Simulation summary

1. gas-phase ion-pair formation e⁻ + RuEt(CO)2 → Ru(CO)2⁻ + C2H5⁺ + e⁻: CCSD(T)//ωB97X-D3(BJ) (remark: not checked against measurements) thermodynamic threshold (T = 0 K) 9.25 eV
2. InGaZnO4 (amorphous, quench rate = 3 K/ps), Ga atom (bonded to 5 O; 3.42 Å from the defect) at an O vacancy (charge 0; the missing O was bonded to 1 In, 1 Ga and 2 Zn; nearest metals Zn at 1.7 Å, Ga at 1.8 Å, Zn at 2.3 Å, In at 2.4 Å and Zn at 2.9 Å): LAK on r2SCAN geometries (remark: such values missed their lab check; a learned potential made the glass) ⁷¹Ga QCC (C_Q) -5.3 MHz
3. AlHI2(a) → AlHI(a) + I(a) on CoAl(110)-Al/Co: harmonic transition-state theory on r2SCAN+rVV10//rev-vdW-DF2 (remark: the same calculation in rev-vdW-DF2 missed its lab check on barriers; the barrier may be too low, as DFT didn't follow the whole path; the slab's lower magnetic state isn't used) log10 of the site-normalized backward rate constant in s⁻¹ at unit coverages, 300 °C 5.0, log10 of the fraction of gas-phase collisions with the surface that lead to reaction at 300 °C 0.0
4. nickel monoaluminide (NiAl) in Pm-3m, random distribution of interstitial oxygen, 11.8 defects per 100 lattice sites: PBEsol volumetric mass density 5.75 g/cm³, volume dilatation referred to a perfect lattice of as many sites (uncertain by no less than 0.5 percentage points) 10.5 %
5. reaction MoO2ClBr(g) → MoOClBr(g) + O(g): B2GP-PLYP-D3(BJ)//ωB97X-D3(BJ) (remark: not checked against measurements) BDE at 0 K 6.41 eV
6. 3C-silicon carbide in F-43m, C-site Co, chemical potentials referenced to the elemental phases: HSE06 (remark: a hybrid suits this metal reservoir poorly; not checked against measurements) defect formation energy at mid-gap 4.01 eV, ground-state defect charge for EF − EV = Eg/2 1 e, defect formation energy at the valence band maximum (q = +2) 2.15 eV, defect formation energy at the valence band maximum (q = +1) 2.90 eV
7. a free-standing (001) film of 6 cation layers cut from brookite (Pbca) TiO2, indexed on a 9.2 × 5.4 × 5.1 Å cell, with 5 H2O taken up on each face per 50 Å² cell: r2SCAN+rVV10 (remark: not checked against measurements; some molecules are loosely bound and turn easily; sensitive to the arrangement of H; the k-mesh can miss a band edge) E_vac − E_CBM(bulk) at the surface with the higher vacuum level 4.00 eV, electron affinity from the bulk CBM at the surface with the lower vacuum level 3.26 eV
8. CH2OH* → CH2* + OH* on Si-terminated NiSi2(111): r2SCAN+rVV10//rev-vdW-DF2 (remark: not checked against measurements) energy change of the surface reaction, each species adsorbed on its own -0.98 eV
9. Ir dissolved interstitially in amorphous silicon nitride SiN:H with 20% H, charge q = +2, EF − E_VBM = Eg/2, mean of the per-cell minimum-energy sites: r²SCAN (remark: not checked against measurements; the glass is a bond-switching model; charge or spin leaves the guest in some cells; the glass settled further in some cells) incorporation energy with respect to bulk Ir 4.26 eV, dissolution energy with respect to a free Ir atom -2.84 eV
10. amorphous Si3N4 film surface with NH2 and NH site densities of 4.3 and 4.3 nm⁻², respectively, reaction N-H* + Hf(OiPr)4 → N-Hf(OiPr)3* + iPrOH (Hf(OiPr)4 = tetraisopropoxohafnium) at a full inhibitor layer of acetylacetone (enol) (bound by Hacac + NH2* → C5H7O2* + NH3; 3.4 per nm²), less one molecule per cell,, 1.16 nm² supercell, gas pressure 10 Pa: transition-state theory on HSE06-D3(BJ)//r2SCAN+rVV10 (remark: not checked against measurements; from a constrained structure, not a true saddle; its edge-sharing tetrahedra may be unusually reactive; one patch of a glass that a learned potential made; the slab has a lower form; with estimated vibrations) log10 of the reaction probability at 250 °C -26.9
11. gas-phase negative-ion formation process SeS + e⁻ → S + Se⁻: r2SCAN-D4//ωB97X-D3(BJ) (remark: not checked against measurements) thermodynamic threshold (T = 0 K) 2.09 eV
12. iridium (Ir) in Fm-3m, suspended (110)-oriented film, 0.68 nm in thickness,, slab of 5 atomic layers, ordered N adlayer (9.5 atoms/nm²) on the top surface: r²SCAN (remark: the adsorbed layer is unstable against desorbing as molecules) separation of atomic planes 1 and 2 from the top after relaxation 1.266 Å, separation of atomic planes 2 and 3 from the top after relaxation 1.438 Å, separation of atomic planes 3 and 4 from the top after relaxation 1.388 Å
13. beta-Ga2O3 in C2/m, vacancy of Ga, charge +1, spin 1, on the Ga site with 4 O at a mean 1.84 Å, about C1 symmetry, nucleus: O with 1 O at 1.31 Å and 1 Ga at 1.99 Å, 5.6 Å from the atom with the most spin: HSE06 (remark: a lower, rearranged state exists; the state is in doubt) isotropic part of the ¹⁷O hyperfine tensor -19.7 MHz, axial component of the ¹⁷O hyperfine tensor, (A∥ − A_iso)/2 -34.7 MHz, ¹⁷O quadrupolar coupling constant CQ -13.8 MHz, asymmetry parameter of the electric-field-gradient (EFG) tensor 0.58, net unpaired spin inside the atomic Voronoi polyhedron 0.387 electrons, s-orbital spin population in the atom's PAW sphere 0.007 electrons
14. normal-density amorphous SiO2 generated by bond switching, one N2 molecule, at one supercell's bottleneck, ringed by 8 Si and 8 O atoms and centred 2.03 Å from the nearest atom of the empty host, with a closest N–O contact of 2.52 Å: r2SCAN+rVV10 (remark: this method missed its lab check on average over such films; the glass is a bond-switching model; the top is approximate, as no saddle converged) permeation barrier (highest point on the lowest-barrier path through the glass, relative to the free gas) 0.98 eV, diffusion energy barrier ΔE_diff (top of the easiest pathway through the glass, with the lowest-energy site as zero) 1.26 eV, ΔE_ZPE for the barrier to permeation 0.05 eV
15. Si3H8 on the Si-terminated tetragonal MoSi2(112) surface at an initial O coverage of 12.1 atoms/nm², supercell area of 1.24 nm²: rev-vdW-DF2 (remark: this method missed its lab check on clean surfaces; the surface itself rearranges; the layer has a lower arrangement that the search missed; may include a further rebuilding of the surface; it binds differently on the clean surface) adsorption energy penalty vs. the clean surface (positive = weaker binding) -0.22 eV
16. HZO (HfZrO4) in Pc, Hf-site Ga, polar orthorhombic phase, Hf and Zr in alternate (001) planes, charge 0, spin 1/2, about C1 symmetry, nucleus: Hf with 7 O at 2.03 to 2.28 Å, 3.77 Å from the atom with the most spin: HSE06 (remark: a lower, rearranged state exists) net unpaired spin inside the atomic Voronoi polyhedron -0.001 electrons, d-orbital spin population in the atom's PAW sphere -0.001 electrons
17. gas-phase reaction SbCl3(OMe2) → SbCl3 + Me2O: CCSD(T)//PBE0-D3(BJ) (remark: not checked against measurements; a ligand is only loosely held) BDE at 298 K 36.9 kJ/mol
18. gas-phase dissociation SiH3(OtBu) → SiH3 + OtBu: CCSD(T)//ωB97X-D3(BJ) (remark: not checked against measurements) BDE at 0 K 4.79 eV
19. first intermediate formed when aqueous HF cleaves the Si-N bond of the silicon nitride model cluster Si(OH)F2-NHSiH3, 3 further explicit waters, etchant at 1 mol/L, associative path; at this point: adduct: B3LYP-D4/C-PCM Si(central)–N(leaving) bond length 1.719 Å
20. 4-layer stack of H-MoTe2 in AbA BcB CaC AcA stacking, stacking listed bottom to top, anions in uppercase: rev-vdW-DF2 (remark: not checked against measurements) a (constrained to the monolayer lattice constant aML) 3.523 Å, interlayer binding energy per unit area per interface 23.22 meV/Å^2, electrostatic potential jump from the vacuum below to the vacuum above -117.5 mV, out-of-plane 2D polarisation (positive upwards) -1.040 pC/m
21. bare monoclinic ZrO2(-111), ordered monolayer of the phosphonic acid C12H27O3P (R-PO(OH)2 → RPO3H* + H*, R = dodecyl, H* on a surface anion), 2.25 molecules per nm², 1 per cell: rev-vdW-DF2 (remark: this kind of calculation missed its lab check; protons moved, so the layer isn't quite the equation's product) film thickness from the topmost atom of the uncoated substrate to the topmost atom of the monolayer, ignoring hydrogen 8.3 Å
22. polar orthorhombic (Pca21) Hf0.5Zr0.5O2 with Yb on 18.8% of the cation sites and compensating vacancies on 4.69% of the O sites, stress-free, one quasi-random Hf13Zr13Yb6O61 cell: HSE06 (remark: not checked against measurements; the polar phase is strongly distorted) ⟨ε∞⟩ 4.35
23. amorphous In-Ga-Zn oxide (In:Ga:Zn = 5:1:3), Zn atom (bonded to 4 O; 3.83 Å from the defect) at an O vacancy (charge +2; the missing O was bonded to 3 In and 1 Zn; nearest metals In at 2.3 Å, In at 2.3 Å, Zn at 2.6 Å, In at 2.6 Å and In at 3.7 Å): r²SCAN (remark: such values missed their lab check; a learned potential made the glass; the sign means little, as η is near 1) zinc-67 quadrupolar coupling C_Q 18.1 MHz, EFG tensor asymmetry 0.94
24. amorphous In-Ga-Zn oxide (In:Ga:Zn = 2:3:1), O atom (bonded to 3 Ga; 2.26 Å from the defect) at an O vacancy holding two H (charge +2; as one H on metal and a hydroxyl; the missing O was bonded to 1 In and 2 Ga; nearest metals Ga at 2.0 Å, In at 2.0 Å, Ga at 2.5 Å, Zn at 3.5 Å and Ga at 3.5 Å): r²SCAN (remark: not checked against measurements; a learned potential made the glass; without the cell's charged background, about 0.2 eV higher per unit of positive charge; with the core hole its sign may differ) initial-state O 1s core-level binding energy shift relative to the O average in the defect-free film -0.22 eV, initial-state oxygen 1s core-electron binding energy minus that of the same atom without the defect 0.51 eV